DFT results

When a Hf atom (in C6H18HfN3; bonded to 3 N, and to 2 O of the surface) of the adsorbed product of the step O-H* + Hf(NMe2)4 → O-Hf(NMe2)3* + HNMe2 on amorphous HfO2 with 6.7 OH per nm² (coverage 0.84 per nm²) is calculated with PBEsol ΔSCF on r2SCAN+rVV10 geometries (remark: not checked against measurements; one small patch, and a learned potential made the glass; the product may have lower forms; less sure for a transition metal in a compound), the Hf 4f7/2 binding energy shift relative to Hf bonded to 4 N in gas-phase Hf(NMe2)4 is -0.24 eV.

We ran r2SCAN ΔSCF on r2SCAN+rVV10 geometries on a Hf atom (in C5H7HfO2; bonded to 2 O and 5 C, and to O of the surface) of the adsorbed product of the step O-Hf(C5H5)(NMe2)(OH)* + H2O → O-Hf(C5H5)(OH)2* + HNMe2 (earlier: HfCp(NMe2)3 binds at O-H and loses NMe2 as HNMe2, then H2O replaces the grafted group's NMe2 with OH, releasing HNMe2) on hydroxylated α-cristobalite SiO₂(101) (single silanols, 4.9 OH/nm²) (areal coverage of 0.61 per square nanometer) (remark: not checked against measurements; the product may have lower forms; less sure for a transition metal in a compound) and found that its hafnium 4f7/2 binding energy minus that of hafnium bonded to 3 nitrogen and 5 carbon atoms in gaseous HfCp(NMe2)3 is 1.94 eV, its initial-state part of the Hf 4f7/2 shift (relative to Hf bonded to 3 N and 5 C in gaseous HfCp(NMe2)3) is 1.93 eV and its final-state (screening) part of the Hf 4f7/2 shift (relative to Hf bonded to 3 N and 5 C in gaseous HfCp(NMe2)3) is 0.01 eV.